Computed values

1. TiO2 (space group I4_1/amd), anatase, pulled along [100] with all other stresses relaxed to zero: DFT-r2SCAN (remark: past the first instability in r2SCAN) ε_trans along [010] at ε_axial = +20% -2.9 %, ε_trans along [010] at ε_axial = +22.5% -3.0 %, ε_trans along [010] at ε_axial = +25% -3.2 %, ε_trans along [010] at ε_axial = +27.5% -3.3 %